Simulation summary

Within r2SCAN+rVV10, a loss peak (mostly the scissor of NH2 bonded to two Hf) in the infrared difference spectrum (after less before, reacting groups only, field normal to the surface, 20 cm-1 line width) of the step N-H* + HfCl4 → N-HfCl3* + HCl on monoclinic HfO2(001) after amination, bearing bridging NH2 at 3.8 nm⁻² and bridging OH at 3.8 nm⁻² (1.1 nm² cell) (remark: not checked against measurements; the product may have lower forms) is found to have a loss of infrared intensity per cell, expressed as that of a single line of equal height of 53 km/mol.
Within r2SCAN+rVV10, a C atom (bonded to 3 H and C; one of 3 alike) of intact adsorbed dicobalt hexacarbonyl tert-butylacetylene on uncovered, distorted (100) face of TaN in its cubic phase (coverage 0.65 per nm²) (remark: the thin slab distorts; the surface is metastable, as it has a lower form; a lower magnetic state wasn't used; partly dissociated, with a bond stretched by over 18%) is found to have a carbon–hydrogen bond length of 1.09 Å, a d(C–C) of 1.54 Å and a height relative to the topmost heavy atom of the surface before adsorption of 5.8 Å.
Within r2SCAN, the recoil ejection of O from the surface of bare bixbyite In2O3(111) (kick along the outward normal to the O atom, which has 3 O-In bonds to the surface and is outermost, 1.78 nm² cell at 0 K) (remark: on a coarse k-mesh that may miss the band edges) is found to have a calculated band gap E_g of the slab prior to recoil of 1.41 eV.
Within r2SCAN, germanium at the Σ5 (001) twist grain boundary in face-centered cubic copper (one solute atom per 0.64 nm²) (remark: not checked against measurements) is found to have a segregation energy to the free surface, referenced to a substitutional solute in bulk Cu, most favourable site on either fracture surface (negative favours segregation) of -0.71 eV.
A suspended (010)-oriented film, 0.52 nm in thickness, of PdSi (No. 62) (3 atomic layers) was studied in PBEsol on rescaled r2SCAN geometries (remark: this method missed its lab check on elements' work functions), where its electron work function equals 4.63 eV.
Within HSE06 on r2SCAN geometries, an H atom (neighbours Ga at 1.61 Å (which has 3 O), Ga at 2.05 Å (4 O); nearest O at 2.51 and 2.55 Å) at an O vacancy holding two H (charge +2; as one H on metal and a hydroxyl; the missing O was bonded to 2 Ga and 1 Zn; nearest metals Ga at 1.8 Å, Ga at 1.9 Å, Zn at 2.6 Å, Ga at 2.9 Å and Ga at 3.7 Å) in amorphous In-Ga-Zn oxide (In:Ga:Zn = 1:4:1) (remark: such values missed their lab check, which had only other elements; a learned potential made the glass) is found to have a C_Q(²H) of 0.082 MHz and an electric-field-gradient (EFG) asymmetry η of 0.03.
Within rev-vdW-DF2, Al(CH3)3* → Al(CH3)2* + CH3* over IrAl(110) terminated by Al and Ir, PF3 precoverage 2.9 nm⁻² (1.02 nm² cell) (remark: this method missed its lab check on clean surfaces' barriers; a bond is so stretched that an adsorbate may be little more than its pieces; an adsorbed state may be short-lived; no saddle, as the path falls straight to the products) is found to have an energy barrier of the proposed pathway from the adsorbed reactant of 0.11 eV.
Within ωB97M-V/SMD//B3LYP-D4, H2O2 oxidation of the Si–H bond in Si(OSiH3)(SiH3)2-H in water in the presence of HCl (cluster model of native oxide on Si) (3 further explicit waters, etchant at 1 mol/L, its parts already together, multistep oxidation) (remark: this method missed its lab check) is found to have a gas-phase electronic contribution to the activation free energy at 25 °C of 81.9 kJ/mol, a ΔΔG‡_solv (continuum model, 25 °C) of -10.6 kJ/mol, a zero-point energy contribution to the Gibbs free energy of activation at 25 °C of -6.9 kJ/mol, a thermal enthalpy correction to ΔG‡ (excluding ZPE) at 25 °C of 0.1 kJ/mol and a -TΔS term in the Gibbs free energy barrier at 25 °C of 53.9 kJ/mol.
Within r2SCAN on HSE06 geometries, the carbon-germanium pair (CN–GeAl) in wurtzite AlN (charge +1, spin 1/2, about Cs symmetry, nucleus: N with 4 Al at 1.89 to 1.91 Å, 3.02 Å from the atom with the most spin, mean of 2 alike) is found to have a ¹⁴N quadrupole coupling constant e²qQ/h of 0.30 MHz and a spin density integrated over the atom's Voronoi cell of 0.056 electrons.
the reaction CH* → C* + H* on Al-terminated D023-ZrAl3(110) was studied in r2SCAN+rVV10//rev-vdW-DF2 (remark: the same calculation in rev-vdW-DF2 missed its lab check; the surface itself rearranges), where its intrinsic activation energy of the surface step, from the adsorbed reactant equals 1.88 eV.
rutile GeO2 (P42/mnm) with a 6.25% Mo fraction on the Ge sublattice (2.2×10²¹ cm⁻³) (periodic array of neutral dopants, at the undoped r2SCAN lattice, site symmetry mmm) was studied in r2SCAN (remark: not checked against measurements), where its average Mo nearest-neighbor distance equals 1.981 Å, its min. NN distance of Mo equals 1.970 Å, its longest Mo nearest-neighbor bond length equals 1.986 Å, its off-centre displacement of molybdenum equals 0.00 Å, its supercell magnetic moment per dopant atom equals 2 μ_B and its average first-nearest-neighbor (1NN) distance at the host site prior to substitution equals 1.888 Å.
Within r2SCAN + transition-state theory with a kT/h prefactor, V_O near the interface of orthorhombic Hf0.5Zr0.5O2 with its (100) face on amorphous Al2O3 (1.3 Å into the amorphous Al2O3 from interface 1, total charge +1, reaction: H in the O vacancy → the vacancy + H on a nearby anion) (remark: one path at one site in one model; not checked against measurements) is found to have a decadic logarithm of the forward rate constant in 1/s, corrected for zero-point energy, at 125 °C of -16.3 and a decadic logarithm of the forward rate constant in 1/s, corrected for zero-point energy, at 400 °C of -4.1.
Within HSE06-D3(BJ)//r2SCAN+rVV10 with a ωB97M-V cluster correction, the reaction I* + H* → HI(g) (recombinative desorption) at neighbouring atoms of two dimers in one row (Ge-I and Ge-H) on otherwise hydrogen-covered germanium (001)-(2×1) surface (2.56 nm² cell) (remark: r2SCAN+rVV10 missed its lab check on barriers; no saddle was found) is found to have an activation energy of 2.81 eV.
The tungsten-yttrium pair (WHf–YHf) in ordered Hf0.5Zr0.5O2 (No. 7) (polar orthorhombic phase, Hf and Zr in alternate (001) planes, charge -1, spin 1, about C1 symmetry, nucleus: Y with 7 O at 2.16 to 2.35 Å, part of the defect, 3.51 Å from the atom with the most spin) was studied in HSE06, where its spin density integrated over the atom's Voronoi cell equals 0.002 electrons, its PAW-sphere s spin population of the atom equals 0.001 electrons, its PAW-sphere p spin population of the atom equals 0.001 electrons and its integrated d spin density inside the atomic PAW sphere equals 0.001 electrons.
TiF4(ads) → TiF3(ads) + F(ads) on Al-terminated Al3Ti(110) at an F precoverage of 15.0 nm⁻² (1.4 nm² cell) was studied in r2SCAN+rVV10//rev-vdW-DF2 (remark: the same calculation in rev-vdW-DF2 missed its lab check on clean surfaces' barriers; the layer has a lower arrangement that the search missed; the surface itself rearranges; the layer rearranges into a higher form than its reference, and a lower one may exist; may include a further rebuilding of the surface; a lower path, on which other bonds change too, may exist; only an estimate, as no saddle converged), where its transition-state energy relative to the gas-phase reactant equals 2.14 eV.
An In atom (bonded to 5 O; to 6 O without the defect; 2.68 Å from the defect) at an O vacancy (charge +2; the missing O was bonded to 3 In and 1 Zn; nearest metals Zn at 1.8 Å, In at 2.5 Å, In at 2.7 Å, In at 2.7 Å and Zn at 3.0 Å) in amorphous InZnO_x (In/Zn = 1/1) was studied in r2SCAN (remark: not checked against measurements; a learned potential made the glass; includes a lasting rearrangement of the glass; without the cell's charged background, about 0.2 eV higher per unit of positive charge; with the core hole its sign may differ), where its In 1s XPS binding energy shift (initial-state approximation) referenced to the mean of all In sites in the defect-free film equals 0.13 eV and its initial-state ΔBE(In 1s) vs. the same atom without the defect equals 0.00 eV.